Cu2 Ge1 Se1 Te2 in Cc, neutral Se vacancy defect (Vac_Se); DFT-r2SCAN; total magnetic moment change ΔM upon vacancy formation: 0.00 μB
Cd1 Te2 Zn1 in I4̄2d, neutral Cd vacancy defect (Vac_Cd); r²SCAN+rVV10; total magnetic moment change ΔM upon vacancy formation: 0.00 μB
Cd1 Mg1 Te2 in P4̄m2, neutral Te vacancy defect (Vac_Te); r²SCAN+rVV10; total magnetic moment change ΔM upon vacancy formation: 0.00 μB
Ag1 Te2 Y1 in P3m1, neutral Te vacancy defect (Vac_Te); r²SCAN+rVV10; total magnetic moment change ΔM upon vacancy formation: 0.00 μB
Ag4 La1 Mg1 in Cmmm, neutral La vacancy defect (Vac_La); DFT-r2SCAN; total magnetic moment change ΔM upon vacancy formation: 0.00 μB
Pd1 S1 Se1 in P2₁2₁2₁, neutral Pd vacancy defect (Vac_Pd); r²SCAN+rVV10; total magnetic moment change ΔM upon vacancy formation: 0.42 μB
F6 Fe1 Sn1 in P1̄, neutral Fe vacancy defect (Vac_Fe); r²SCAN+U; total magnetic moment change ΔM upon vacancy formation: 4.42 μB
Cs1 Se3 Te1 in P2₁/c, neutral Se vacancy defect (Vac_Se); r²SCAN+rVV10; total magnetic moment change ΔM upon vacancy formation: 0.00 μB
Cu3 K1 Se2 in C2/m, neutral Cu vacancy defect (Vac_Cu); DFT-r2SCAN; total magnetic moment change ΔM upon vacancy formation: 0.00 μB
antiperovskite Ni₃InN, neutral N vacancy defect (Vac_N); DFT-PBEsol; total magnetic moment change ΔM upon vacancy formation: 0.00 μB
La4ZrN4 in R-3m, neutral N vacancy; DFT-r2SCAN; total magnetic moment change ΔM upon vacancy formation: 0.47 μB
In1 Si1 Te3 in R3̄, neutral Si vacancy defect (Vac_Si); r²SCAN+rVV10; total magnetic moment change ΔM upon vacancy formation: 0.00 μB
RaGe4O9 in P321, neutral O vacancy; DFT-r2SCAN; total magnetic moment change ΔM upon vacancy formation: 0.00 μB
Gd3 O6 Y1 in R3̄, neutral O vacancy defect (Vac_O); DFT-r2SCAN; total magnetic moment change ΔM upon vacancy formation: 0.00 μB
Ag1 Cu1 Hg1 S4 Si1 in I4̄, neutral Hg vacancy defect (Vac_Hg); DFT-r2SCAN; total magnetic moment change ΔM upon vacancy formation: 0.00 μB
BeGeN2 in Pna21, neutral N vacancy; DFT-r2SCAN; total magnetic moment change ΔM upon vacancy formation: 1 μB